{"formula": "Cs3Fe2I8", "sg": "C2/m", "xc": "r2SCAN+U+rVV10", "N(EF) with SOC [per eV per atom]": 0.20}
{"formula": "Tl₆ReCl₁₂", "sg": "R3̄", "xc": "r2SCAN+rVV10", "N(EF) with SOC [per eV per atom]": 0.43}